Computed values

Crystal	Case	Method	Remark	Result
amorphous phase of In-Ga-Zn-O with 2:3:1 cation stoichiometry	In atom (bonded to 5 O at 2.03 to 2.24 Å), pristine, quenched model 4	r²SCAN with semicore states	such values missed their lab check, which had only other elements; a learned potential made the glass; the sign means little, as η is near 1	¹¹⁵In quadrupole coupling C_Q (eQV_zz/h) -321 MHz
amorphous In-Ga-O with In:Ga = 1:1	In atom (bonded to 5 O; 3.45 Å from the defect) at an O vacancy (charge 0; the missing O was bonded to 3 Ga; nearest metals Ga at 1.4 Å, Ga at 1.9 Å, Ga at 2.3 Å, In at 3.4 Å and Ga at 3.7 Å)	LAK on r²SCAN geometries	such values missed their lab check, which had only other elements; a learned potential made the glass	¹¹⁵In quadrupole coupling C_Q (eQV_zz/h) -145 MHz
amorphous phase of In-Ga-Zn-O with 5:1:3 cation stoichiometry	In atom (bonded to 6 O at 2.16 to 2.23 Å), pristine, quenched model 5	r²SCAN with semicore states	such values missed their lab check, which had only other elements; a learned potential made the glass	¹¹⁵In quadrupole coupling C_Q (eQV_zz/h) 117 MHz
amorphous In-Ga-O with In:Ga = 3:1	In atom (bonded to 5 O at 2.02 to 2.28 Å), pristine, quenched model 8	r²SCAN with semicore states	such values missed their lab check, which had only other elements; a learned potential made the glass	¹¹⁵In quadrupole coupling C_Q (eQV_zz/h) -257 MHz
amorphous phase of In-Ga-Zn-O with 3:2:1 cation stoichiometry	In atom (bonded to 6 O; 3.59 Å from the defect) at an O vacancy (charge 0; the missing O was bonded to 1 In, 2 Ga and 1 Zn; nearest metals Ga at 1.8 Å, In at 1.8 Å, Zn at 2.5 Å, Ga at 2.5 Å and Ga at 3.5 Å)	r²SCAN	such values missed their lab check, which had only other elements; a learned potential made the glass	¹¹⁵In quadrupole coupling C_Q (eQV_zz/h) 138 MHz; electric-field-gradient (EFG) asymmetry η 0.54
amorphous In-Zn-O with In:Zn = 2:1	In atom (bonded to 5 O at 2.08 to 2.20 Å), pristine, quenched model 8	r²SCAN with semicore states	such values missed their lab check, which had only other elements; a learned potential made the glass	¹¹⁵In quadrupole coupling C_Q (eQV_zz/h) 149 MHz
amorphous phase of In-Ga-Zn-O with 3:1:1 cation stoichiometry	In atom (neighbours O at 2.10, 2.11, 2.12, 2.17 and 2.27 Å; nearest metal Ga at 2.85 Å; 2.8 Å from the defect) at interstitial H (charge +1; as a hydroxyl; nearest metals Zn at 2.4 Å, In at 2.6 Å, In at 2.7 Å, In at 2.8 Å and In at 3.4 Å)	LAK on r²SCAN geometries	such values missed their lab check, which had only other elements; a learned potential made the glass	¹¹⁵In quadrupole coupling C_Q (eQV_zz/h) 379 MHz; electric-field-gradient (EFG) asymmetry η 0.20
amorphous In-Ga-O with In:Ga = 1:2	In atom (bonded to 6 O; 4.00 Å from the defect) at an O vacancy holding one H (charge -1; as H on metal; the missing O was bonded to 1 In and 2 Ga; nearest metals Ga at 1.7 Å, Ga at 1.9 Å, In at 2.2 Å, In at 3.2 Å and Ga at 3.5 Å)	LAK on r²SCAN geometries	such values missed their lab check, which had only other elements; a learned potential made the glass; the structure isn't a minimum in HSE06; metals trap two of the electrons, and in HSE06 such forms are almost never as stable as charge +1	¹¹⁵In quadrupole coupling C_Q (eQV_zz/h) 119 MHz
amorphous In-Ga-O with In:Ga = 2:1	In atom (bonded to 6 O; 3.85 Å from the defect) at interstitial H (charge +1; as a hydroxyl; nearest metals Ga at 2.3 Å, In at 2.4 Å, Ga at 2.6 Å, In at 3.0 Å and In at 3.4 Å)	r²SCAN	such values missed their lab check, which had only other elements; a learned potential made the glass	¹¹⁵In quadrupole coupling C_Q (eQV_zz/h) -158 MHz; electric-field-gradient (EFG) asymmetry η 0.32
In₂O₃ (amorphous)	In atom (bonded to 6 O; 3.55 Å from the defect) at an O vacancy with one H 3.8 Å away (charge -1; as H on metal; the missing O was bonded to 3 In; the metals nearest to the vacant site are In at 1.8 Å, In at 1.9 Å, In at 2.2 Å, In at 3.5 Å and In at 3.5 Å)	r²SCAN	such values missed their lab check, which had only other elements; a learned potential made the glass; it may ionize in a larger cell; metals trap two of the electrons, and in HSE06 such forms are almost never as stable as charge +1	¹¹⁵In quadrupole coupling C_Q (eQV_zz/h) 201 MHz; electric-field-gradient (EFG) asymmetry η 0.49
amorphous In-Zn-O with In:Zn = 1:1	In atom (bonded to 5 O; 3.90 Å from the defect) at an O vacancy holding one H (charge +1; as H on metal; the missing O was bonded to 1 In and 3 Zn; nearest metals In at 1.8 Å, Zn at 2.1 Å, Zn at 2.3 Å, Zn at 3.1 Å and Zn at 3.3 Å)	LAK on r²SCAN geometries	such values missed their lab check, which had only other elements; a learned potential made the glass; includes a lasting rearrangement of the glass; the sign means little, as η is near 1	¹¹⁵In quadrupole coupling C_Q (eQV_zz/h) -288 MHz
a-InGaZnO₄ (low density, 5.24 g/cc)	In atom (bonded to 5 O; 3.28 Å from the defect) at an O vacancy holding one H (charge -1; as H on metal; the missing O was bonded to 1 In, 1 Ga and 1 Zn; nearest metals Ga at 1.5 Å, Zn at 1.7 Å, In at 2.3 Å, Zn at 3.0 Å and Zn at 3.3 Å)	r²SCAN	such values missed their lab check, which had only other elements; a learned potential made the glass; it may ionize in a larger cell; metals trap two of the electrons, and in HSE06 such forms are almost never as stable as charge +1	¹¹⁵In quadrupole coupling C_Q (eQV_zz/h) -155 MHz; electric-field-gradient (EFG) asymmetry η 0.68
amorphous phase of In-Ga-Zn-O with 1:4:1 cation stoichiometry	In atom (bonded to 6 O at 2.12 to 2.30 Å), pristine, quenched model 8	r²SCAN with semicore states	such values missed their lab check, which had only other elements; a learned potential made the glass	¹¹⁵In quadrupole coupling C_Q (eQV_zz/h) -212 MHz
amorphous phase of In-Ga-Zn-O with 2:1:1 cation stoichiometry	In atom (neighbours O at 2.13, 2.19, 2.20, 2.23 and 2.25 Å; H at 1.79 Å; nearest metal In at 2.93 Å; 1.79 Å from the defect) at an O vacancy holding two H (charge 0; as two H on metals; the missing O was bonded to 1 In, 2 Ga and 1 Zn; nearest metals Ga at 1.7 Å, Zn at 1.8 Å, In at 2.2 Å, Ga at 3.1 Å and In at 3.7 Å)	HSE06 on r²SCAN geometries	such values missed their lab check, which had only other elements; a learned potential made the glass	¹¹⁵In quadrupole coupling C_Q (eQV_zz/h) 220 MHz; electric-field-gradient (EFG) asymmetry η 0.54
amorphous In-Ga-Zn oxide (In:Ga:Zn = 5:1:6)	In atom (with a share of the trapped electrons; neighbours O at 2.14, 2.21 and 2.25 Å; nearest metal Zn at 2.72 Å; 1.44 Å from the defect) at an O vacancy with one H 2.1 Å away (charge -1; as H on metal; the missing O was bonded to 2 In and 2 Zn; the metals nearest to the vacant site are In at 1.4 Å, Zn at 2.2 Å, Zn at 2.6 Å, Zn at 2.7 Å and In at 2.7 Å)	LAK on r²SCAN geometries	such values missed their lab check, which had only other elements; a learned potential made the glass; the structure isn't a minimum in HSE06; it may ionize in a larger cell; metals trap two of the electrons, and in HSE06 such forms are almost never as stable as charge +1; the sign means little, as η is near 1	¹¹⁵In quadrupole coupling C_Q (eQV_zz/h) 186 MHz; electric-field-gradient (EFG) asymmetry η 0.91
amorphous In-Ga-Zn oxide (In:Ga:Zn = 1:2:1)	In atom (bonded to 5 O; 3.58 Å from the defect) at an O vacancy (charge 0; the missing O was bonded to 1 In and 2 Ga; nearest metals Ga at 1.5 Å, Ga at 1.6 Å, In at 2.3 Å, Zn at 2.9 Å and Zn at 2.9 Å)	LAK on r²SCAN geometries	such values missed their lab check, which had only other elements; a learned potential made the glass	¹¹⁵In quadrupole coupling C_Q (eQV_zz/h) 274 MHz